Simulation summary

According to r²SCAN+rVV10//rev-vdW-DF2, the reaction O2* → 2 O* on Ir(111) precovered with 2.5 Me-amd per nm² (1.61 nm² cell, Me-amd: N,N'-dimethylacetamidinate) (remark: the same calculation in rev-vdW-DF2 missed its lab check on clean surfaces' barriers; any barrier to entering the layer is left out) has an apparent activation energy relative to the gas-phase reactant of -1.74 eV.

According to RPBE//rev-vdW-DF2, the reaction Mo(CH2CHCH2)Cp(CO)2* → Mo(CH2CHCH2)Cp(CO)* + CO* on Mo(110) precovered with 9.1 NH per nm² (1.75 nm² cell) (remark: the layer has a lower arrangement that the search missed) has an apparent activation energy relative to the gas-phase reactant of 1.52 eV and a change in apparent activation energy relative to the clean surface, both measured from the gas phase of 3.44 eV.

According to optB88-vdW//rev-vdW-DF2, the reaction CH3OH* → CH2OH* + H* on Rh(111) precovered with 1.9 (Cp) per nm² (1.57 nm² cell) (remark: the same calculation in rev-vdW-DF2 missed its lab check on clean surfaces' barriers; any barrier to entering the layer is left out) has an apparent activation energy relative to the gas-phase reactant of 0.15 eV.

At the RPBE//rev-vdW-DF2 level, the reaction Ru(C2H5)Cp(CO)2* → Ru(cyclo[CCHCHCHCH])(C2H5)(CO)2* + H* on Ru(0001) precovered with 7.5 NH per nm² (1.59 nm² cell) (remark: the layer has a lower arrangement that the search missed) shows an apparent activation energy relative to the gas-phase reactant of 1.88 eV and a change in apparent activation energy relative to the clean surface, both measured from the gas phase of 1.74 eV.